Simulation summary

[DFT (r2SCAN)] reduced-density amorphous InGaZnO4 (ρ = 5.24 g cm⁻³), Ga atom (bonded to 4 O; 3.74 Å from the defect) at interstitial H (charge +1; as a hydroxyl; nearest metals In at 2.6 Å, In at 2.6 Å, In at 2.9 Å, Ga at 3.1 Å and In at 3.1 Å) (remark: such values missed their lab check; a learned potential made the glass): ⁷¹Ga quadrupolar coupling constant C_Q = -18.7 MHz, EFG tensor asymmetry = 0.74